{"formula": "fluorite-type PtSn₂", "sg": "Fm3̄m, No. 225", "case": "Pd-on-Sn substitution, 1/16 substitution", "xc": "PBEsol+DMFT", "largest lasting moment of a d shell in the paramagnet [μB]": 0.009, "largest instantaneous moment of a d shell [μB]": 0.643}